Calculated properties

Formula	Case	Theory	Remark	Result
the gas-phase dissociative electron attachment e⁻ + SiFI → SiF⁻ + I	-	r²SCAN-D4//ωB97X-D3(BJ)	not checked against measurements	thermodynamic threshold energy at 0 K 2.11 eV
oxygen vacancy near the a-HfO2/a-InGaZn4O7 interface	4.0 Å into the amorphous InGaZn4O7 from interface 1, at a site bonded to 1 In + 3 Zn	HSE	one site in one model	net spin moment of the cell at charge 0 0.00 μB; smallest Zn-In spacing across the vacancy for defect charge 0 2.65 Å
gaseous Cr(OH)2	name: dihydroxochromium	r²SCAN-D4//ωB97X-D3(BJ)	not checked against measurements	vertical IP 8.31 eV; AIE 7.82 eV; vertical electron affinity (VEA) 0.29 eV; adiabatic electron affinity 0.84 eV; VDE (anion) 1.26 eV
the Σ3 (112)[1-10] symmetric tilt grain boundary in CsCl-type RuAl	-	PBEsol + Landauer transport	the same calculation in r2SCAN missed its lab check on pure metals' clean boundaries	specific resistance (resistance × area) 0.622 fΩ m²; R̄ 46.0 %; area-normalised Landauer conductance, G/A 0.7388 ×10¹⁵ S/m²
clean Ge(001)-2×1, strained by +1.5% in its plane	reaction SiH2Cl2(g) → SiHCl2* + H* (dissociative adsorption) at the two atoms of one dimer (bare Ge and bare Ge), 2.64 nm² cell	HSE06-D3(BJ)//r²SCAN+rVV10	not checked against measurements	adsorption energy prior to reaction, negative for binding -0.62 eV; reaction energy from separated reactants to product -1.80 eV
elementary step CF3C(O)CC(O)CF(O)O* + * → CF3C(O)CC(O)CFO* + O* on Cu(111)	-	harmonic transition-state theory on r²SCAN+rVV10//rev-vdW-DF2	the same calculation in rev-vdW-DF2 missed its lab check on barriers	log10(k_1/s⁻¹), forward step, T = 200 °C 7.2; log10(k_1/s⁻¹), forward step, T = 300 °C 8.3; log10(k_1/s⁻¹), forward step, T = 400 °C 9.0; log10 of the reverse reaction rate per site in s⁻¹ at unit coverages and 300 °C 6.3
hydroxylated m-ZrO2(-111) surface (4.5 bridging OH/nm²)	reaction O-[C3H9Si]* + Ru(EtCp)2 → O-Ru(EtCp)* + [C3H9Si]EtCp (Ru(EtCp)2 = bis(ethylcyclopentadienyl)ruthenium) at a full inhibitor layer of (dimethylamino)trimethylsilane (bound by SiMe3(NMe2) + H* → SiC3H9* + C2H7N; 3.0 per nm²), 1.33 nm² cell, gas at 10 Pa	transition-state theory on HSE06-D3(BJ)//r²SCAN+rVV10	not checked against measurements; from a constrained structure, not a true saddle; the final products' energy is unknown; with estimated vibrations	log10 of the net rate per site in s⁻¹ at 150 °C, ignoring competing reactions -72.5; log10 of the net rate per site in s⁻¹ at 250 °C, ignoring competing reactions -59.0; log10 of the net rate per site in s⁻¹ at 350 °C, ignoring competing reactions -49.8
(413) TB in C11b WSi2	-	GGA-PBEsol	not checked against measurements	interfacial work of separation 3.59 J/m²
hydroxylated monoclinic HfO2(-111) with 2.3 terminal and 2.3 bridging OH/nm²	reaction O-H* + (O)2Hf(NEtMe)2* → (O)3Hf(NEtMe)* + HNEtMe (later ligand exchange; following O-H* + Hf(NEtMe)4 → O-Hf(NEtMe)3* + HNEtMe and then O-H* + O-Hf(NEtMe)3* → (O)2Hf(NEtMe)2* + HNEtMe; the grafted Hf is bonded to three O of the surface), 1.31 nm² cell	rev-vdW-DF2//r²SCAN+rVV10	not checked against measurements	reaction energy ΔE_r to the isolated products 2.25 eV; ΔE_rxn (separated products, best site found) 1.41 eV; ΔE_rxn (adsorbed products, before desorption) 0.63 eV; desorption energy E_des (gaseous product) 1.62 eV
homolytic Cu–allyl bond cleavage in gas-phase Cu(allyl)	-	r²SCAN-D4//ωB97X-D3(BJ)	not checked against measurements	bond dissociation energy D_0 1.79 eV
amorphous In-Ga-Zn oxide (In:Ga:Zn = 5:1:3)	Zn atom (bonded to 4 O; 2.64 Å from the defect) at interstitial H (charge -1; as a hydroxyl; nearest metals Zn at 2.4 Å, In at 2.6 Å, Zn at 2.6 Å, In at 2.7 Å and Zn at 2.9 Å)	r²SCAN	such values missed their lab check; a learned potential made the glass; it may ionize in a larger cell; metals trap two of the electrons, and in HSE06 such forms are almost never as stable as charge +1; includes a lasting rearrangement of the glass	zinc-67 quadrupolar coupling C_Q 15.6 MHz; η_Q 0.13
C solute at the Σ19(116)[1-10] symmetric tilt GB in bcc Mo	interstitial, 1.63 solute atoms per nm²	r²SCAN + Landauer transport	this method missed its lab check on pure metals' clean boundaries; may not be converged	ΔRA relative to the clean boundary -0.087 fΩ m²; specific resistance (resistance × area) 0.764 fΩ m²; R̄ 48.5 %; area-normalised Landauer conductance, G/A 0.6355 ×10¹⁵ S/m²